DFT results

hydroxylated α-cristobalite SiO<sub>2</sub>(101) (single silanols, 4.9 OH/nm²), surface O atom (bonded to Si, and to Mo of the adsorbate; 0.3 Å below the adsorbate-free surface's top heavy atom) beside the adsorbed product of the step O-Mo(NtBu)2(NMe2)* → O-MoH(NtBu)2* + MeN=CH2 (earlier: Mo(NtBu)2(NMe2)2 binds at O-H and loses NMe2 as HNMe2), areal coverage of 0.61 per square nanometer
functional: PBEsol ΔSCF on r²SCAN+rVV10 geometries
remark: its lab check passed, but had no case like this; the product may have lower forms
oxygen 1s ionisation energy referred to the adsorbate-free surface's vacuum level after calibration against a single measured line: 536.59 eV
binding energy offset of the oxygen 1s photoemission peak from the substrate's own peak: -1.35 eV

OH-terminated m-HfO<sub>2</sub>(-111) (terminal OH: 2.3 nm⁻², bridging OH: 2.3 nm⁻²), O atom (in C8H11O2Si; bonded to C and Si, and to Hf of the surface; one of 2 alike) of the adsorbed product of the step O-H* + SiPh(OMe)3 → O-SiPh(OMe)2* + MeOH, areal coverage of 0.76 per square nanometer
functional: r²SCAN ΔSCF on r²SCAN+rVV10 geometries
remark: its lab check passed, but had no case like this; the product may have lower forms
oxygen 1s ionisation energy referred to the adsorbate-free surface's vacuum level after calibration against a single measured line: 537.11 eV
binding energy offset of the oxygen 1s photoemission peak from the substrate's own peak: 1.91 eV
O 1s XPS shift due to initial-state effects, measured from the substrate's own peak: 1.04 eV
core-hole screening contribution to the O 1s BE shift relative to the substrate signal: 0.87 eV

amorphous Al2O3 with 7.2 OH per nm², O atom (bonded to C, and to Al of the surface) of intact adsorbed HCOOH, coverage 0.90 per nm²
functional: HSE06 ΔSCF on r²SCAN+rVV10 geometries
remark: one small patch, and a learned potential made the glass; the surface is metastable, as it has a lower form; at best metastable, as a reacted form is lower
oxygen 1s ionisation energy referred to the adsorbate-free surface's vacuum level after calibration against a single measured line: 538.88 eV
binding energy offset of the oxygen 1s photoemission peak from the substrate's own peak: 2.89 eV